Calculated properties

## RhCu2Be2 (I4/mmm), (001) surface
learned potential, on a structure that it relaxed and DFT didn't results
adsorption energy of H by a learned potential, which relaxed the structure: -0.01 eV
adsorption energy of N by a learned potential, which relaxed the structure: -0.25 eV
adsorption energy of H less that of N by a learned potential, which relaxed the structure: 0.23 eV

## CaNiAl4Si2 (P-3m1), (10-11) surface, no spin
r2SCAN results
surface energy: 1.25 J/m²

## SnS, doped with 10^18 cm⁻³ Na, grown at 300 °C with anion share 1 and 10^−2 bar of hydrogen, annealed at 250 °C
HSE (33% exact exchange) defect energies in mass action results
remark: hydrogen from H2 or its compound with the anion, whichever gives it the lower chemical potential; an upper limit
log10 of the compensating charge per cm³: 12

## Zn on Ga in FER-type silica with 0 Ge
Our DFT code (PBE-D4) results
binding of CO: 63.7 kJ/mol
binding of CO2: 59.3 kJ/mol
density: 2.04 g/cm³
largest sphere that passes: 3.3 Å

## PdLi2Cl6 (P-1)
HSE06+D3 results
calculated least direct gap: 2.65 eV
density: 2.97 g/cm³
energy above competing phases: 26 meV/atom

## NbO(PO4) (P4/n)
HSE06 results
calculated least direct gap: 5.20 eV

## InPtBa(001) slab (P4/nmm)
r2SCAN results
work function: 1.76 eV

## RbLuSe2 (R-3m)
r2SCAN+rVV10 results
energy of formation: -1.97 eV per atom

## Ge8H (R-3m), nonmagnetic calculation
r2SCAN results
energy of formation: 0.18 eV per atom

## SiC: 4H-SiC with 1 N added, and 1 C and 1 Si removed, in charge state −1, structure b1f64d
r2SCAN results
energy from the start: -2.91 eV

## OV⁰ defect in cubic SiC
VASP (PBE, k-mesh) results
zero-phonon line: 1.070 eV
radiative lifetime: 66.8 ns
Stark dipole along z: -1.16 D

## Al2O3: the α-Al2O3(0001) surface with 2 F and 2 H added, structure a932b6
Our DFT code (PBEsol) results
energy from the start: 2.72 eV